Computed values

crystal, symmetry, case, theory, remark, result
AlCoAg14, Cmmm, -, GGA-PBEsol, -, formation energy 0.07 eV/atom
trigonal Br7 Nb3 Te1, "P3m1, trigonal", in the Nb3TeI7 lattice, RS-DDH, -, calculated smallest direct gap 1.727 eV
monoclinic Al2 S3 Te2, "C2/m, monoclinic", -, rev-vdW-DF2, doubtful, hole mass (harmonic mean over directions) 0.213 m_e
orthorhombic As1 Ga2 P1, "Pmc21, orthorhombic", -, GAM, -, shear modulus (Hill average) 46.54 GPa; Young's modulus (Hill average) 112.6 GPa; Poisson's ratio (Hill average) 0.210; Vickers hardness (empirical estimate) 7.028 GPa; longitudinal speed of sound in a polycrystal 5.318 km/s